Computed values

compound, symmetry, case, experiment, theory, remark, result
HgMg3S2Te2, R3m, -, -, HSE06, -, volume 28 Å³/atom
CdBeZn2S4, P3m1, -, -, PBEsol, -, static dielectric constant 9
Cs2NaAlBr6, Fm-3m, -, -, r²SCAN, -, density 4.076 g/cm³; mean distance to the nearest neighbour 2.829 Å; lattice constant a 10.90 Å; mean distance from Br to its nearest neighbour 2.521 Å
Co4Ti3Mn, Im-3m, -, -, vdW-DF-cx, -, net magnetic moment 0.8 μB/atom
TaRhNiCu, I-4m2, -, -, PBEsol, -, bulk modulus 242 GPa
Ta2WNi, P4/mmm, -, -, SevenNet-l3i5 (machine-learned potential), without LO-TO splitting, highest zone-center phonon frequency 162 cm-1
W2Zr2S7Se, P3m1, -, -, rVV10, -, bulk modulus 50 GPa
YZn3As3, P6_3/mmc, at the lattice parameters of YZn3P3, -, HSE06, -, mean distance to the nearest neighbour 2.461 Å; mean distance from the As site to its first shell of neighbours 2.413 Å
SrAl2O4, Pnma, at 2.5 GPa, "SrAl2O4 (P21) at ambient pressure: refractive index = 1.663 (at 589 nm, greatest principal value)", r²SCAN, -, lowest optical phonon at the zone centre (negative if imaginary) 107.7 cm⁻¹; mean electronic relative permittivity 3.404; long-wavelength refractive index (mean over directions) 1.845
HZnOF, Pnma, shear strain of +4.5% between the [100] and [010] directions, -, LDA, -, energy relative to the unstrained cell 1.940 meV/atom; shear stress 1.532 GPa
BaTiAs2O8, P-3, -, -, MACE-MPA-0+D3(BJ) (machine-learned potential), -, volume 15 Å³/atom
half-Heusler ScPtSb, -, "biaxial ε∥ = -3%, (110) plane", -, r²SCAN, -, density 9.715 g/cm³; mean distance to the nearest neighbour 2.685 Å; shortest distance from Sc to its first shell of neighbours 2.683 Å; longest distance from Sc to its first shell of neighbours 2.757 Å; strain normal to the (110) plane 2.362 %
InBr2I, C2/m, -, -, rVV10, without LO-TO splitting, highest zone-center phonon frequency 152 cm-1
PdNi3Ge2, P4mm, -, -, HSE06, doubtful: it includes the strain energy of another functional's geometry, formation energy -0.4 eV/atom
Ca2PdAgP2, P-6m2, -, -, PBEsol, -, density of states within about 0.2 eV of the Fermi level 0.274 states/eV per atom; shear modulus (Hill average) 35.75 GPa; Young's modulus (Hill average) 93.16 GPa; elastic constant C11 168.1 GPa; elastic constant C12 100.0 GPa; elastic constant C13 36.34 GPa
Li3NbS4, P-43m, -, -, PET-OMat-S+D3(BJ) (machine-learned potential), -, volume 26 Å³/atom